Simulation summary

HSE03 gives a nanosheet of SnBiSbTe4 [R3m] (2-layer) (remark: doubtful) an electron affinity (EA) of 4.4 eV.